compound  space group  method  formation enthalpy [eV atom⁻¹]
MgAu₂Cl₄  C2/m, #12  r2SCAN+rVV10  -1.08
AgI₂  P3̄m1, #164  r2SCAN+rVV10  -0.11